First-principles data

PbSiN2 in I-42d by DFT (r2SCAN) => volume 13.6 Å³ per atom